First-principles data

MnBe<sub>3</sub> [P6<sub>3</sub>/mmc], (0001)-oriented surface
functional: r²SCAN
work function: 4.65 eV

YMgAl [P6<sub>3</sub>/mmc], (11-20)-oriented surface
functional: GGA-PBEsol
work function: 3.83 eV

ScRu<sub>2</sub>Sb [Fm-3m], (111)-oriented surface
functional: GGA-PBEsol
work function: 3.13 eV

RhPtAl2 [Fm-3m], (331) surface
functional: GGA-PBEsol
work function: 4.77 eV

IrSn4 [P3121], (01-12) surface
functional: r²SCAN
work function: 4.33 eV

ZrNi<sub>2</sub>B<sub>2</sub>C [I4/mmm], (101)-oriented surface, no spin
functional: r²SCAN
work function: 3.19 eV

ScHf<sub>4</sub>N<sub>4</sub> [I4/m], (100)-oriented surface
functional: r²SCAN
work function: 2.88 eV

Nb<sub>2</sub>SnB [P6<sub>3</sub>/mmc], (10-10)-oriented surface
functional: GGA-PBEsol
work function: 4.19 eV

VW [Cmmm], (151)-oriented surface
functional: GGA-PBEsol
work function: 4.56 eV

TiPdPb [I-4c2], (110) surface
functional: r²SCAN
work function: 4.08 eV

NbBe<sub>2</sub>C<sub>2</sub> [P-3m1], (01-13)-oriented surface
functional: r²SCAN
work function: 3.93 eV

CaAg2Si2 [P4/nmm], (102) surface
functional: r²SCAN
work function: 3.81 eV